compound	space group	system	experimental value	method	remark	result
TiMo2Au	P42/mmc	(111) surface	-	r2SCAN	-	work function 4.07 eV
molybdenum zinc nitride (Mo3Zn2N)	P4132	(211) surface	-	r2SCAN	-	surface energy 2.27 J/m2
rock-salt BaO	Fm-3m	-	linear thermal expansion coefficient 17.8 10⁻⁶/K (mean), Grüneisen parameter 1.598 (rock salt, 296 K)	r²SCAN, quasi-harmonic to first order	-	mean linear thermal expansion at 300 K by r2SCAN 15.2 10⁻⁶/K; mean linear thermal expansion from 300 to 1000 K by r2SCAN 15.7 10⁻⁶/K; mean Grüneisen parameter at 300 K by r2SCAN 1.86; thermal pressure coefficient at 300 K by r2SCAN 3.39 MPa/K
LiSn2Te3	P4/mmm	-	-	r²SCAN+rVV10	-	net moment 0.00 μB/atom
cubic rubidium antimonide	-	-	band gap 1.0 eV (cubic, Li3Bi type, p-type)	HSE06	-	calculated band gap 1.21 eV
Ni-Pt compound Ni2Pt3	P4/m	(211) surface	-	r2SCAN	-	adsorption energy of F by r2SCAN -0.20 eV
La-Ni-Bi compound La3NiBi	Pnma	(101) surface	-	r2SCAN	-	surface energy 0.75 J/m2
Ba3 Ga2 O12 Sb2 Sr1	Pn-3m	-	-	r2SCAN	-	volume 12.9 Å³/atom
Cd7 Sb2 Te4	P42/nmc	(201) surface	-	r²SCAN+rVV10	-	surface energy 0.44 J/m2
nickel dioxide	Fd-3m	element: O	-	r²SCAN+U	-	energy of a vacancy of O in a face 0.98 eV
ruthenium bismuth antimonide (Ru3BiSb5)	Pmn21	-	-	r²SCAN+rVV10	-	volume 21.7 Å³/atom
tuite (tricalcium phosphate)	-	-	-	HSEsol	-	calculated band gap 7.48 eV
Cs-Pt-In-Ga compound CsPt3In5Ga	P-3m1	(0001) surface	-	r²SCAN+rVV10	-	surface energy 0.15 J/m2
actinium aluminum chromium oxide (Ac4Al3CrO12)	Im-3m	-	-	r2SCAN	-	density 8.75 g/cm³; energy above competing phases 1 meV/atom; cohesive energy 6.62 eV/atom
H2 Mg1 O4 Ru1	P63/m	-	-	r2SCAN	-	density 3.64 g/cm³; energy above competing phases 89 meV/atom; cohesive energy 4.53 eV/atom
keatite (SiO2)	P43212	-	SiO2 (hexagonal, P3121): band gap 8.9 eV (direct)	r2SCAN	-	calculated band gap 6.36 eV
As3 Ho2 O12 Tl1	Fddd	-	-	HSE06	4f levels left out	calculated band gap 4.16 eV
strontium magnesium aluminum nitride (SrMg2AlN3)	Pnnm	(010) surface	-	r2SCAN	-	surface energy 1.30 J/m2
Al1 Li4 Lu1 N6 Si1 Sr2	Cm	(20-1) surface	-	r2SCAN	may be polar	surface energy 0.97 J/m2
niobium germanide (Nb5Ge3)	P4mm	-	Nb5Ge3 (W5Si3 type, I4/mcm): density 8.55 g/cm³ (X-ray density)	r2SCAN	-	density 8.29 g/cm³; energy above competing phases 272 meV/atom; cohesive energy 5.76 eV/atom; states at Fermi level 0.52 per eV per atom
sodium nickel cobalt oxide (NaNi2CoO6)	C2/m	-	-	r²SCAN+U+rVV10	-	bulk modulus 83 GPa
actinium tungsten molybdenum nitride (AcW4Mo2N9)	Cm	-	-	r2SCAN	-	energy of formation -0.70 eV/atom
chalcopyrite zinc silicon arsenide	I-42d	(110) surface	-	the study of adsorption in HSE06+D4 (starting from r²SCAN's structures)	-	adsorption energy of CO by HSE06+D4 -0.49 eV
Na7Mg8CdOF23	Pm	-	-	r²SCAN+rVV10	-	depth of the self-trapped hole's level 3.34 eV; hole self-trapping energy 1.64 eV